Compound  Space group  Case  Functional  Remark  Net spin moment of the cell [μB]  Largest spin moment on one atom [μB]
alpha-silicon nitride  -  silicon-site gallium (site 1 of 2), 1 out of 12  GGA-PBEsol  doubtful  0.498  0.096
NaScCl4  Pbcn  chlorine-site selenium (next to 1 Sc), 1 out of 16  GGA-PBE  -  1  0.362